Computed values

Formula, Space group, Case, Functional, Remark, Result
Sc2SeS2, "Immm, No. 71", carriers: holes, "PBEsol, with HSE06's band energies", -, "hole mobility μh along the most favorable axis, calculated with full matrix elements 190 cm²/Vs; weighted hole mobility μ(m*_DOS/me)^(3/2) 35 cm²/Vs; hole transport relaxation time τh 29 fs; thermopower magnitude at a hole density of 10¹⁸ cm⁻³ from the same model 340 uV/K; acoustic-phonon contribution to the hole resistivity, to the nearest 5% 0.00 %; valence-band DOS mass m*_DOS based on HSE06 band energies 0.44 m_e"
cubic antiperovskite Mg3SbN, -, carriers: holes, "PBEsol, with HSE06's band energies", -, "hole mobility μh along the most favorable axis, calculated with full matrix elements 260 cm²/Vs; weighted hole mobility μ(m*_DOS/me)^(3/2) 110 cm²/Vs; hole transport relaxation time τh 51 fs; thermopower magnitude at a hole density of 10¹⁸ cm⁻³ from the same model 370 uV/K; acoustic-phonon contribution to the hole resistivity, to the nearest 5% 0.00 %; valence-band DOS mass m*_DOS based on HSE06 band energies 0.57 m_e"
Al5As3Se3, "Cm, No. 8", carriers: holes, "PBEsol, with HSE06's band energies", not converged, "hole mobility μh along the most favorable axis, calculated with full matrix elements 24 cm²/Vs"
CdSiAsP, "Cc, No. 9", carriers: holes, "PBEsol, with HSE06's band energies", -, "hole mobility μh along the most favorable axis, calculated with full matrix elements 830 cm²/Vs; weighted hole mobility μ(m*_DOS/me)^(3/2) 110 cm²/Vs; hole transport relaxation time τh 88 fs; thermopower magnitude at a hole density of 10¹⁸ cm⁻³ from the same model 330 uV/K; acoustic-phonon contribution to the hole resistivity, to the nearest 5% 10 %; valence-band DOS mass m*_DOS based on HSE06 band energies 0.38 m_e"
Cd3ZnS4, "P-43m, No. 215", carriers: holes, "PBEsol, with HSE06's band energies", -, "hole mobility μh along the most favorable axis, calculated with full matrix elements 30 cm²/Vs; weighted hole mobility μ(m*_DOS/me)^(3/2) 69 cm²/Vs; hole transport relaxation time τh 18 fs; thermopower magnitude at a hole density of 10¹⁸ cm⁻³ from the same model 540 uV/K; acoustic-phonon contribution to the hole resistivity, to the nearest 5% 10 %; valence-band DOS mass m*_DOS based on HSE06 band energies 1.74 m_e"
zinc telluride, -, carriers: both, "PBEsol, with HSE06's band energies", -, "hole mobility μh along the most favorable axis, calculated with full matrix elements 140 cm²/Vs; weighted hole mobility μ(m*_DOS/me)^(3/2) 90 cm²/Vs; hole transport relaxation time τh 39 fs; thermopower magnitude at a hole density of 10¹⁸ cm⁻³ from the same model 430 uV/K; acoustic-phonon contribution to the hole resistivity, to the nearest 5% 10 %; valence-band DOS mass m*_DOS based on HSE06 band energies 0.75 m_e"
SrSn3S4, "R3m, No. 160", carriers: holes, "PBEsol, with HSE06's band energies", -, "hole mobility μh along the most favorable axis, calculated with full matrix elements 180 cm²/Vs; μh ⊥ c (tetragonal, trigonal or hexagonal) 150 cm²/Vs; hole mobility μh along the tetragonal, trigonal or hexagonal c axis 180 cm²/Vs; weighted hole mobility μ(m*_DOS/me)^(3/2) 33 cm²/Vs; hole transport relaxation time τh 31 fs; thermopower magnitude at a hole density of 10¹⁸ cm⁻³ from the same model 330 uV/K"
InAlTe3, "Cc, No. 9", -, "PBEsol, with HSE06's band energies", -, "hole mobility μh along the most favorable axis, calculated with full matrix elements 200 cm²/Vs; thermopower magnitude at a hole density of 10¹⁸ cm⁻³ from the same model 380 uV/K; valence-band DOS mass m*_DOS based on HSE06 band energies 0.50 m_e; product of the electron mobility and the 3/2 power of the relative DOS effective mass 51 cm²/Vs; weighted hole mobility μ(m*_DOS/me)^(3/2) 39 cm²/Vs; ambipolar carrier mobility 69.7 cm²/Vs"
In3AlO6, "R3, No. 146", carriers: holes, "PBEsol, with HSE06's band energies", -, "hole mobility μh along the most favorable axis, calculated with full matrix elements 7 cm²/Vs; μh ⊥ c (tetragonal, trigonal or hexagonal) 7 cm²/Vs; hole mobility μh along the tetragonal, trigonal or hexagonal c axis 4 cm²/Vs; weighted hole mobility μ(m*_DOS/me)^(3/2) 220 cm²/Vs; hole transport relaxation time τh 9 fs; thermopower magnitude at a hole density of 10¹⁸ cm⁻³ from the same model 730 uV/K"